First-principles data

compound	system	theory	remark	result
NH₂/NH-terminated amorphous Si₃N₄ (4.3 NH₂/nm², 4.3 NH/nm²)	3-hexyne adsorbed, A = 1.16 nm² per cell	r²SCAN+rVV10	one patch of a glass that a learned potential made; the slab has a lower form	shortest carbon–hydrogen distance, from the molecule to the surface 2.40 Å; sum of the Bader net atomic charges over the adsorbed molecule 0.00 e
hydroxylated SiO₂(101) in the α-cristobalite phase with 4.9 single (Q³) silanol sites per nm²	bis(ethylcyclopentadienyl)ruthenium adsorbed on a full inhibitor layer of (dimethylamino)trimethylsilane (bound by SiMe3(NMe2) + H* → SiC3H9* + C2H7N; 2.5 per nm²), less one molecule per cell,, A = 1.63 nm² per cell	r²SCAN+rVV10	-	shortest carbon–hydrogen distance, from the molecule to the surface 2.24 Å; precursor Ru height relative to the top of the undisturbed layer (highest heavy atom) 1.7 Å; sum of the Bader net atomic charges over the adsorbed molecule 0.02 e